First-principles data

Formula; Symmetry; System; Theory; Remark; Result
La4AlTe3(100) slab; Pm-3m; -; RPBE; -; RPBE E_ads(N2, molecular) -1.04 eV
SrCa2Ni3Ir3; C2; -; DFT (r2SCAN); the magnetic order is undecided; net magnetic moment μ 0.1 μB per atom
TiRhZn; P-3m1; -; DFT (r2SCAN); -; formation energy -0.6 eV per atom
BaB38N38; P-1; -; r2SCAN+rVV10; -; formation energy -1.3 eV per atom
Ti3NiSi3; C2/m; -; DFT (r2SCAN); -; "rigidity modulus 83 GPa; elastic modulus 214 GPa"
Ir6Ge2B; P-62m; -; DFT (r2SCAN); -; mean atomic volume 13 Å³ per atom
Pd2PtB; Pnma; slab: large; DFT (r2SCAN); +0.91 eV on another face; hydrogen adsorption energy minus sulfur adsorption energy with the r2SCAN meta-GGA functional 0.56 eV
RuNbO4(111) slab; P21/c; -; DFT (r2SCAN); -; surface energy 1.4 J/m2
Cu2PoO4; I41/a; -; r2SCAN+U+rVV10; -; "rigidity modulus 66 GPa; elastic modulus 176 GPa"
Li4BaZn(10-10) slab; P-6m2; -; RPBE; -; RPBE adsorption energy of N -0.82 eV
ThTa4S8; P63/mmc; -; DFT (r2SCAN); -; net magnetic moment μ 0.0 μB per atom
Li2SrO2; P-3m1; -; hybrid DFT (HSE06); -; mean atomic volume 12 Å³ per atom
breithauptite (NiSb); P63/mmc; slab: large; DFT (r2SCAN); -; "DFT-r2SCAN adsorption energy of atomic hydrogen -0.30 eV; r2SCAN Ead(CH3) 0.90 eV; ΔE(H*) − ΔE(CH3*) computed with r2SCAN -1.20 eV"
YIn(CN2)2; Pbcn; -; DFT (r2SCAN); -; calculated band gap 2.6 eV
W2TeS3; P3m1; -; hybrid DFT (HSE06); -; "calculated minimum direct band gap 1.26 eV; calculated E_gap with SO coupling 0.78 eV"
NaBa2Cr4P4; I4mm; -; r2SCAN+rVV10; -; formation energy -0.7 eV per atom